First-principles data

[hybrid DFT (HSE06)] Sc3RhCo2 (space group P4/mmm) (remark: doubtful: it includes the strain energy of another functional's geometry): energy of formation = -0.74 eV/atom
[WC] PdHg (space group P213) (remark: doubtful: it includes the strain energy of another functional's geometry): energy of formation = -0.33 eV/atom; vs expt.: PdHg (P4/mmm): formation enthalpy -11.3 kcal/mol, or -0.245 eV/atom
[hybrid DFT (HSE06)] Tl2ZnSiTe4 (space group #121): energy of formation = -0.36 eV/atom
[PET-OMat-S (machine-learned potential)] Pd8AgZn2 (space group #71): energy of formation = -0.20 eV/atom
[SCAN+rVV10] ordered Al0.25In0.125Ga0.625As0.875Sb0.125 (space group #6) (remark: doubtful: it includes the strain energy of another functional's geometry): energy of formation = -0.33 eV/atom
[DFT (r2SCAN)] ordered Mg0.2Cd0.4Hg0.4O (space group #12): energy of formation = -1.16 eV/atom
[DFT (PBEsol)] Co5PtNi2 (space group Cm): energy of formation = 0.01 eV/atom
[rev-vdW-DF2] CuC4N3 (space group Ima2): energy of formation = 0.38 eV/atom
[hybrid DFT (HSE06)] CaPb4Te4Se (space group I4/m): energy of formation = -0.77 eV/atom
[DFT (PBEsol)] GaBAl6N4As4 (space group #1): energy of formation = -0.55 eV/atom
[PET-MAD-S 1.6 (machine-learned potential)] Rh3PtAl4 (space group #123) (remark: doubtful: it relaxed to a cell whose proportions differ from the given one's by over 8%): energy of formation = -1.12 eV/atom
[DFT (PBEsol)] Ba2MgAsSb (space group #36): energy of formation = -0.99 eV/atom
[MACE-MPA-0 (machine-learned potential)] Sc6HfZrO2 (space group Cm): energy of formation = -1.23 eV/atom
[DFT (LDA)] Ba2Pt (space group #166) (remark: doubtful: it includes the strain energy of another functional's geometry): energy of formation = -0.60 eV/atom
[PET-OMAD-S+D3(BJ) (machine-learned potential)] InGa2Al3Sb2P4 (space group #1): energy of formation = -0.25 eV/atom
[PET-OMat-S (machine-learned potential)] ZrAuAl2 (space group #63): energy of formation = -0.56 eV/atom
[r2SCAN+SOC] TaMoSe4 (space group #8), nanosheet, 1 layer (remark: doubtful: it includes the strain energy of another functional's geometry): energy of formation = -0.82 eV/atom
[hybrid DFT (HSE06)] MoSi7C8 (space group #156) (remark: doubtful: it includes the strain energy of another functional's geometry): energy of formation = -0.15 eV/atom
[vdW-DF3-opt1] MgSn5Te6 (space group C2/m) (remark: doubtful: it includes the strain energy of another functional's geometry): energy of formation = -0.39 eV/atom
[DFT (PBEsol)] FeCu3Sb4Te4 (space group #6) (remark: not the ground state): energy of formation = 0.08 eV/atom
[DFT (LDA)] wolframite-type indium niobate (remark: doubtful: it includes the strain energy of another functional's geometry): energy of formation = -2.58 eV/atom
[PET-OMat-S (machine-learned potential)] Ti2PtAl3 (space group #194): energy of formation = -0.70 eV/atom
[r2SCAN+SOC] La2PdZn (space group #11) (remark: doubtful: it includes the strain energy of another functional's geometry): energy of formation = -0.56 eV/atom
[r2SCAN+SOC] Ti6PtGe2 (space group #189) (remark: doubtful: it includes the strain energy of another functional's geometry): energy of formation = -0.67 eV/atom
[r2SCAN+SOC] ordered Hf0.5Zr1.5MoSi2 (space group #38): energy of formation = -0.84 eV/atom
[DFT (r2SCAN)] Hf2Zr4PtAu3Ni2Al6 (space group Cm): energy of formation = -0.78 eV/atom
[DFT (r2SCAN)] scandium monotelluride (space group #129): energy of formation = -1.30 eV/atom
[DFT (r2SCAN)] Mn5B2Ga (space group #140): energy of formation = -0.23 eV/atom
[MACE-MPA-0 (machine-learned potential)] LaYCu4O8 (space group #82): energy of formation = -1.81 eV/atom
[PBEsol+D3(BJ)] Ba3As2S8 (space group #164): energy of formation = -1.33 eV/atom
[DFT (r2SCAN)] V3Pt5 (space group #38): energy of formation = -0.53 eV/atom
[hybrid DFT (HSE06)] X1-LSO: energy of formation = -3.46 eV/atom